DFT results

| Crystal | Symmetry | Functional | Remark | Result |
|---|---|---|---|---|
| GaIn3N4 | Pm | PET-OMAD-S (machine-learned potential) | - | atomic volume 14.4 Å3/atom |
| SiSb2 | Pa-3 | GGA-PBEsol | without LO-TO splitting | highest-frequency Γ mode without LO–TO splitting 256 cm-1 |